Simulation summary

At the PBE+D3(BJ) level, InGa3Se3S [P3m1] (ε_biax = +0.8% in the (0001) plane) shows an ε_⊥ (normal to the (0001) plane) of -0.578 %.